DFT results

CaPdIn5 (No. 123); r²SCAN; formation energy from the elements: -0.46 eV atom⁻¹
Sc3Zr2N4 (C2/m); r²SCAN; formation energy from the elements: -1.86 eV atom⁻¹
Dy2Au3Ga5 (No. 72); r²SCAN; formation energy from the elements: -0.65 eV atom⁻¹
Ni5(TeO3)4Cl2 (No. 15); r2SCAN+U+rVV10; formation energy from the elements: -1.18 eV atom⁻¹